With LDA, we obtain for rhombohedral PdPt4 in R-3m, no. 166 a volume of 14.5 Å³/atom. Calculations on orthorhombic ZnSnMg2O4 in Pmm2, no. 25 with r2SCAN yield a volume of 11.9 Å³/atom. With PBEsol, we obtain for trigonal Ti2Fe3Si in P-3m1, no. 164 a volume of 11.5 Å³/atom. With PET-MAD-S 1.6 (machine-learned potential), we obtain for trigonal Zn5MgS4Te2 in P3m1, no. 156 a volume of 23.0 Å³/atom.